Computed values

## monoclinic SiGe (Cm)
optB88-vdW results
remark: doubtful: it includes the strain energy of another functional's geometry
total-energy difference E − E(ordered I212121): 1.868 meV atom⁻¹

## monoclinic AgGaSSe (C2), C2-type ordering
AM05 results
remark: doubtful: it includes the strain energy of another functional's geometry
total-energy difference E − E(ordered I212121): 2.779 meV atom⁻¹